DFT results

gaseous IrS⁺, quintet, cation of: iridium monosulfide | ωB97M-V//ωB97X-D3(BJ) (remark: the triplet is spin-contaminated, so the true gap may differ much) | ΔE_elec(triplet − quintet): 0.40 eV
V_O + 2 H near the a-Al2O3/a-InGa3Zn2O8 interface, in the amorphous InGa3Zn2O8, 4.9 Å away from interface 1 | HSE06 (remark: one site in one model; the glass itself may hold the carrier; the passivant doesn't stay bonded at the defect; a nearby site is lower; a lower state of another sort isn't counted; includes a wider rearrangement of the stack; an unsure charge correction; this method missed its lab check) | (+4/+3) charge transition level above the VBM of amorphous InGa3Zn2O8: 2.72 eV
polar o-phase (Pca21) ZrO2 (100) film with 6 layers of metal ions and vacuum on both sides, polar axis: c, adsorbate: O as peroxide, atoms added per face per cell: 2, cell area: 26 Å² | HSE06 on r2SCAN+rVV10 geometries (remark: this method missed its lab check; the k-mesh can miss a band edge) | E_vac − E_VBM(bulk) averaged over both surfaces: 9.88 eV
separation of gas-phase Mo(OH) into neutral Mo and OH fragments | B2GP-PLYP-D3(BJ)//ωB97X-D3(BJ) (remark: not checked against measurements) | ΔE_diss(0 K): 3.65 eV
gas-phase dissociative ionization e⁻ + CF3COMe → CF3C(O)CH2⁺ (rearranged) + H + 2 e⁻, parent molecule: 1,1,1-trifluoroacetone | CCSD(T)//ωB97X-D3(BJ) | thermodynamic threshold (T = 0 K): 13.74 eV
gaseous Ir(SiH3)(CO)3⁻, doublet, anion of: tricarbonyl(silyl)iridium | ωB97X-D3(BJ) | distance between Ir and Si: 2.339 Å | center-to-ligand Ir-C separation: 1.902 Å | θ(C–Ir–C): 120 ° | carbon–iridium–silicon angle: 92 °
initially bare Si0.5Ge0.5(100), with buckled dimers (p(2×2)), after adsorbing 6.5 F per nm², removal of one surface atom as GeF4(g), 1.23 nm² cell | HSE06//r2SCAN+rVV10 (remark: not checked against measurements; a rebuilt layer, which a real surface needn't reach; an upper bound; one random arrangement of the alloy) | removal energy at the easiest site found, with any ligands taken from the surface: 5.82 eV
bixbyite In2O3 (space group Ia-3), N_{O}, q = +3, spin moment 2 μB, N relaxed off-site, defect density 1e20 cm⁻³, T = 300 K, RTA without phonon-carrier scattering | HSE06 (partly with r2SCAN force constants) + T-matrix and Boltzmann transport (remark: the same calculation in r2SCAN missed its lab check on dopants that give free carriers; the defect's scattering is probably a little low; leaves out scattering by the defect's spin or reorientation; rough, as an atom is too loosely held to be harmonic) | frequency below which phonons carry 50% of the heat: 1.2 THz | phonon mean free path ℓ at which the normalised accumulated κ is 50%: 100 nm
amorphous indium gallium oxide with an atomic In:Ga ratio of 2:1, 11 non-hydroxyl O atoms (those within 4 Å of the defect) at interstitial H (charge +1; as a hydroxyl; nearest metals Ga at 2.3 Å, Ga at 2.5 Å, In at 2.7 Å, In at 3.1 Å and In at 3.3 Å) | r2SCAN (remark: not checked against measurements; a learned potential made the glass; includes a lasting rearrangement of the glass; without the cell's charged background, about 0.2 eV higher per unit of positive charge) | average initial-state O 1s core-level binding energy shift relative to the same atoms in the defect-free structure: -0.03 eV
gaseous Au(N2)⁺, singlet, rearranged, cation of: (dinitrogen)gold | ωB97X-D3(BJ) | Hirshfeld charge on Au: 0.77 e
clean Cu(111) surface, surface Cu atom (bonded to 9 Cu, and to Br of the adsorbate; level with the adsorbate-free surface's top heavy atom; one of 3 alike) beside reacted BrF3 (split into Br (on Cu) and 3 × F (on Cu)), 1.14 nm⁻² coverage | RPBE ΔSCF on r2SCAN+rVV10 geometries (remark: its lab check passed, but had no case like this; other products may be lower) | Fermi-referenced Cu 2p3/2 XPS binding energy calibrated to a single measured peak: 932.64 eV | ΔEB(Cu 2p3/2) relative to the substrate line: -0.17 eV
Si4O5N2 (amorphous), one HCl molecule, solute at rest in its lowest-energy site in one amorphous cell, centred 3.14 Å from the nearest atom of the solute-free host, minimum solute–host separation r(H–O) = 1.89 Å | r2SCAN+rVV10 (remark: a learned potential made the glass; for the intact gas, which may also react with the glass) | net charge of the molecule from Bader analysis: 0.00 e | length of the intramolecular bond (r_intra): 1.297 Å | maximum displacement magnitude among the glass matrix atoms: 0.04 Å | glass-network distortion energy ΔE_dist: 0.03 eV
the reaction NiCl2(g) + SiH3Cl(g) → NiSi(s) + Cl2(g) + H2(g) + HCl(g) | r2SCAN+rVV10//rev-vdW-DF2 (remark: this method missed its lab check, putting depositions too far uphill) | reaction energy without zero-point or thermal corrections: 0.49 eV | reaction free energy at 200 °C with each gas at 1 bar: 0.15 eV | reaction free energy at 300 °C with each gas at 1 bar: 0.09 eV | reaction free energy at 400 °C with each gas at 1 bar: 0.03 eV
H-terminated Si(100)-(2×1) (one H per dimer atom), C atom (in C5H13AlO; bonded to 3 H and C; one of 2 alike) of reacted AlMe2(OiPr) (inserted into a surface Si-Si bond), 0.85 nm⁻² coverage | r2SCAN ΔSCF on r2SCAN+rVV10 geometries (remark: its lab check passed, but had no case like this; other products may be lower) | BE(C 1s) relative to E_vac of the surface prior to adsorption (single-line experimental calibration): 289.92 eV
an O vacancy near the interface of GeO2 on Ge(001), 1.9 Å into the amorphous GeO2 from interface 1, total charge 0, reaction: Ge-Ge + H2 → Ge-H + H-Ge | HISS + transition-state theory with a kT/h prefactor (remark: one path at one site in one model; may include a change elsewhere in the stack; not checked against measurements) | common logarithm of the forward rate coefficient in s⁻¹, with zero-point correction, at 125 °C: -18.9 | common logarithm of the forward rate coefficient in s⁻¹, with zero-point correction, at 400 °C: -5.7 | decadic logarithm of the ZPVE-corrected rate constant of the reverse reaction in s⁻¹ at 125 °C: -13.7 | decadic logarithm of the ZPVE-corrected rate constant of the reverse reaction in s⁻¹ at 400 °C: -2.6
isolated system of one neutral rubidium atom and one neutral lutetium atom, lowest-energy electronic solution found | scalar-relativistic r2SCAN | relative energy E_rel of the second-lowest vs. the lowest electronic configuration found at 1.1 Å: 0.61 eV | relative energy E_rel of the second-lowest vs. the lowest electronic configuration found at 1.2 Å: 0.63 eV | relative energy E_rel of the second-lowest vs. the lowest electronic configuration found at 1.3 Å: 0.59 eV | relative energy E_rel of the second-lowest vs. the lowest electronic configuration found at 1.4 Å: 0.44 eV | relative energy E_rel of the second-lowest vs. the lowest electronic configuration found at 1.5 Å: 0.16 eV | relative energy E_rel of the second-lowest vs. the lowest electronic configuration found at 1.6 Å: 0.01 eV
gas-phase dissociative electron attachment e⁻ + BCl2(NEtMe) → BCl2 + NEtMe⁻ | PBE0-D3(BJ)//ωB97X-D3(BJ) (remark: not checked against measurements) | thermodynamic threshold (T = 0 K): 4.67 eV
gas-phase reaction [La(NEt2)3]2 → 2 La(NEt2)3 | a collision-limit estimate on ωB97M(2)//PBE0-D3(BJ) (remark: not checked against measurements) | upper-limit estimate of log10(k∞ / s⁻¹) at T = 200 °C: -2.5 | upper-limit estimate of log10(k∞ / s⁻¹) at T = 300 °C: 1.6 | upper-limit estimate of log10(k∞ / s⁻¹) at T = 400 °C: 4.5
single Ba impurity in OSG (SiCOH) with a CH3/Si ratio of 1, charge +1, Fermi level at the gap centre, ⟨lowest-energy site⟩ averaged over the simulation cells | r2SCAN (remark: not checked against measurements; the glass is a bond-switching model) | dissolution energy relative to bulk Ba: -0.30 eV | solution energy (atomic Ba reference): -2.31 eV
MnCl2(10-14), reaction Mn(CO)2* + 2 Cl* → Mn vacancy + MnCl2(CO)2(g) at a top Mn atom (originally bonded to 5 Cl), 1.58 nm² cell | HSE06-D3(BJ)//r2SCAN+rVV10 (remark: not checked against measurements; a state may be metastable; another spin state is close in energy) | desorption energy of the etching product: 2.37 eV
F-for-O substitution in amorphous Ga-Zn oxide with 2 Ga to every 1 Zn, O site, first coordination shell in the undefected structure: 3 Ga at 1.86, 1.92, 2.02 Å | r2SCAN (remark: a learned potential made the glass; not checked against measurements; one site in one model) | (−/+) transition level below the conduction band: -0.30 eV
HCOOH* + O* -> HCOO* + OH* on W (110) | rev-vdW-DF2 (remark: not checked against measurements) | ΔE of reaction with adsorbates at infinite separation: 0.19 eV
the aqueous oxidation of the In-As bond of In(OH)2(H2O)-AsH2 (a cluster model of InAs) by HO2⁻, 3 further explicit waters, etchant at 1 mol/L, multistep oxidation | ωB97M-V/C-PCM//B3LYP-D4 (remark: this method missed its lab check; the change with temperature is unreliable; probably too high, as this functional overestimates saddles with a long O-O bond; the metal has fewer neighbors than in many solids, so may react far more easily than its film; the metal may hold too few waters; ωB97M-V's barriers on metals are below measured ones) | per-bond log10 TST rate (rate in s⁻¹) for 1 M etchant at T = 80 °C: -4.6
P at the Σ3 (111)[1-10] symmetric tilt grain boundary in fcc Rh, substituting for Rh 2.2 Å from the boundary plane, one solute atom per 0.75 nm² | r2SCAN (remark: this method missed its lab check) | solute binding energy relative to a substitutional site in bulk Rh, negative if bound: -0.07 eV